DFT results

When HI adsorbed on Ru(0001) precovered with 6.9 CH3 per nm² (1.02 nm² cell) is calculated with optB88-vdW//rev-vdW-DF2 (remark: the same calculation in rev-vdW-DF2 missed its lab check on clean surfaces), the adsorption energy (negative if bound) is -0.28 eV. When HCHO on iridium(111) with a Me-amd precoverage of 2.5 per nm² (1.61 nm² cell, Me-amd: N,N'-dimethylacetamidinate) is calculated with RPBE//rev-vdW-DF2 (remark: the same calculation in rev-vdW-DF2 missed its lab check on clean surfaces), the adsorption energy (negative if bound) is -0.27 eV. We ran rev-vdW-DF2 on (CH3)3CNH2 adsorbed on Mo(110) with an Cl precoverage of 8.0 nm⁻² (in-plane cell area 1.12 nm²) (remark: this method missed its lab check on clean surfaces; the layer rearranges into a higher form than its reference, and a lower one may exist) and found that its adsorption energy (negative if bound) is -0.37 eV and its change in adsorption energy from the clean surface (positive if weaker) is 0.97 eV. We ran rev-vdW-DF2//r²SCAN+rVV10 on Si(OEt)4 adsorbed on fluorinated rutile SnO2(110), with 4.7 terminal F and 4.7 bridging F per nm² (not dissociated, surface concentration 0.78E14 cm-2) (remark: not checked against measurements; the gap nearly closes, so it's sensitive to the cell and method; depends on the slab's thickness) and found that its adsorption energy (negative if bound) is -0.86 eV.